Simulation summary

According to r²SCAN, Pd at the Ru(0001)/O-terminated α-quartz SiO₂(0001) coincidence interface (one solute atom per 0.82 nm², with SiO₂ strained -0.9% and -0.9% to fit a 13:4 surface-cell match at 13.9° rotation) (remark: not checked against measurements; an idealized interface, with no sites tried inside the SiO2; the fracture surfaces are metastable; the bare oxygen-rich face may have a lower form) has a free-surface segregation energy from a substitutional site in bulk Ru (negative if bound) (solute on the Ru fracture surface) of -0.95 eV.

According to r²SCAN, Pt at the coincidence-site-lattice interface Ru(0001)/bcc Ta(110) (solute coverage 1 atom per 0.76 nm², 6:5 coincidence cell, 19.5° rotation, Ta strained 0.2% and -1.8%) (remark: not checked against measurements; an idealized interface, with no sites tried inside the Ta; the conductor would break within itself first) has a free-surface segregation energy from a substitutional site in bulk Ru (negative if bound) (solute on the Ta fracture surface) of -1.53 eV.

At the r²SCAN level, V impurity at the (101̄2) symmetric tilt boundary with [12̄10] tilt axis in hexagonal close-packed Ru (solute coverage of one atom per 0.69 nm²) (remark: not checked against measurements) shows a free-surface segregation energy from a substitutional site in bulk Ru (negative if bound) (solute at its most stable site on either fracture surface) of -0.49 eV.